Computed values

Compound	Space group	Functional	Result
Te2SO7	No. 31	at 0 K, r²SCAN+rVV10	max. clamped EO coefficient rij 9.30 pm/V; largest n³r at constant strain 70.8 pm/V; clamped n³r/ε in the optimal direction (ε parallel to the applied field) 4.54 pm/V
RbLiTiF6	No. 149	at 0 K, r²SCAN	max. clamped EO coefficient rij 2.19 pm/V; max. n³r^S/ε (ε parallel to the field) 1.01 pm/V; constant-strain EO figure of merit n³r in the most favorable direction 6.5 pm/V
Cd3PI3	No. 36	at 0 K, r²SCAN	max. clamped EO coefficient rij 8.06 pm/V; constant-strain EO figure of merit n³r in the most favorable direction 93.5 pm/V; max. n³r^S/ε (ε parallel to the field) 9.43 pm/V
CdAs2	I4122	at 0 K, r²SCAN+rVV10	max. clamped EO coefficient rij 0.41 pm/V; constant-strain EO figure of merit n³r in the most favorable direction 18.8 pm/V; max. n³r^S/ε (ε parallel to the field) 1.09 pm/V